First-principles data

DFT (PBEsol) gives Sr4GeSeI2 (P2/m) a B_0 of 25 GPa.